Calculated properties

We ran r2SCAN+rVV10 on triclinic NbO2Br2 (P-1) and found that its density is 4.67 g/cm3, its energy above the convex hull of competing phases is 23 meV per atom and its cohesive energy per atom is 4.96 eV atom⁻¹.